## amorphous In-Si oxide (In:Si = 5:1)
r2SCAN meta-GGA results
remark: a learned potential made the glass; not checked against measurements
fraction of 4-fold coordinated Si atoms: 100 %

## amorphous ternary In-Si-O oxide, In:Si = 14:1 by atom count
r2SCAN meta-GGA results
remark: a learned potential made the glass; not checked against measurements
fraction of 4-fold coordinated Si atoms: 92 %
fraction of 5-fold coordinated Si atoms: 8 %